1. 8-formula-unit perovskite CaTiO3 cell containing 1 Mg and 1 W in place of Ti atoms, lowest arrangement found, stress-free, space group P1: r2SCAN+rVV10 (remark: not checked against measurements) average bond length at the Ca sites 2.459 Å, minimum Ca bond distance d_min 2.264 Å, effective coordination number (ECoN) of Ca 7.5, maximum calcium offset with respect to its site in the ideal structure 0.34 Å, average bond length at the Ti sites 1.951 Å, minimum Ti bond distance d_min 1.865 Å